Task: estimate the DFT-HSE06 result for ordered NaCaAs$_{0.5}$P$_{0.5}$ (P-4m2) (remark: doubtful: it includes the strain energy of another functional's geometry).
Answer: energy of mixing from NaCaP and NaCaAs in the F-43m structure 2.086 meV/atom